First-principles data

At the PBEsol level, As<sub>2</sub>PdY (No. 129) shows a formation energy of -0.94 eV atom⁻¹.